First-principles data

| compound | symmetry | method | ΔHf [eV atom⁻¹] |
|---|---|---|---|
| Y₂AuZn₃Ga₄ | P4̄m2 | DFT (r2SCAN) | -0.5 |
| BaPt₂P₂ | I4/mmm | DFT (r2SCAN) | -0.9 |
| Ti2PdIn | P21/m | DFT (r2SCAN) | -0.4 |
| CaMg₆NiO₈ | P4/mmm | r2SCAN+U | -2.8 |
| Na2AuSbCl6 | P1 | r2SCAN+rVV10 | -1.3 |
| MgUB₂O₇ | Pbcm | DFT (r2SCAN) | -2.9 |
| double perovskite Sr₂CaWO₆ | P2₁/c | DFT (r2SCAN) | -3.1 |
| C₁₂H₁₀Mn₂N₄O₁₀ | P2₁/c | r2SCAN+rVV10 | -0.7 |
| RbSrSiO₃(OH) | P2₁ | DFT (r2SCAN) | -2.6 |
| Li₂Ti₂RhIrGa₂ | P4̄m2 | DFT (r2SCAN) | -0.7 |
| V2CrIr9 | P4/mmm | DFT (r2SCAN) | -0.4 |
| RhP3O9 | P-1 | DFT (r2SCAN) | -2.0 |
| TlNdMgCl₆ | P3̄1c | r2SCAN+rVV10 | -2.2 |
| SrRh₆SiSb₃ | P6̄m2 | DFT (r2SCAN) | -0.7 |
| Th3Pt4Al4 | Immm | DFT (r2SCAN) | -1.2 |
| Ba4Y2Cu6NiO15 | Cm | r2SCAN+U | -2.1 |
| NdCoIn₅ | P4/mmm | DFT (r2SCAN) | -0.3 |
| La₃Rh₃Ga | Cmcm | DFT (r2SCAN) | -0.8 |
| MoRu₂ | C2/m | DFT (r2SCAN) | 0.0 |
| Cs₂YHg₃F₁₂ | R3̄m | DFT (r2SCAN) | -2.5 |
| Tl₂Ti(IO₃)₆ | R3̄ | DFT (r2SCAN) | -0.7 |
| CoNi2Sn4 | R-3m | DFT (r2SCAN) | -0.1 |
| Rb₂Nd(NO₃)₅·4H₂O | Cc | DFT (r2SCAN) | -1.1 |
| Ta₃Mo₅ | R3̄m | DFT (r2SCAN) | -0.2 |
| UNi4Sn | F-43m | DFT (r2SCAN) | -0.2 |
| Pd₄Cu₃Au₂ | C2/m | DFT (r2SCAN) | -0.1 |
| MnRh₄Ga₃ | Pmmm | DFT (r2SCAN) | -0.7 |
| Hf2Fe2Ir2GaAl | P-4m2 | DFT (r2SCAN) | -0.6 |
| Sr₂MnPd₃Ge₄ | P4̄m2 | DFT (r2SCAN) | -0.6 |
| Y₄Bi₂SbSe | P2/m | r2SCAN+rVV10 | -1.4 |
| AgZn(SO₄)₂ | C2/m | DFT (r2SCAN) | -1.3 |
| Bi₃AlSe₆ | Cmc2₁ | r2SCAN+rVV10 | -0.5 |